| Compound | System | Theory | Remark | Result |
|---|---|---|---|---|
| F on O's site in amorphous In-Ga oxide (In:Ga = 2:1) | mean over sites | r2SCAN + transition-state theory | a learned potential made the glass; not checked against measurements; a lower hop is often missed; one hop doesn't show how mobile it is | log₁₀(k/s⁻¹) for the lowest-barrier F hop to another site, q = +1, 100 °C -5.8; log₁₀(k/s⁻¹) for the lowest-barrier F hop to another site, q = +1, 250 °C -0.3; log₁₀(k/s⁻¹) for the lowest-barrier F hop to another site, q = +1, 400 °C 2.7 |
| V_O containing one H in amorphous In_3Ga_1Zn_2O_x | mean over sites | HSE06 (relaxed in HSE06) + transition-state theory with r2SCAN prefactors | a learned potential made the glass; not checked against measurements; in r2SCAN it would probably ionise first at some sites | log10 of the hop rate (s⁻¹) for the lowest-barrier H jump between metal atoms, charge state +1, 100 °C -7.9; log10 of the hop rate (s⁻¹) for the lowest-barrier H jump between metal atoms, charge state +1, 250 °C -2.0; log10 of the hop rate (s⁻¹) for the lowest-barrier H jump between metal atoms, charge state +1, 400 °C 1.2 |